Simulation summary

Calculations on ordered Mg0.4Cd0.6S0.8Te0.2 (I-4m2) with HSE06 hybrid DFT yield a computed band gap of 1.85 eV.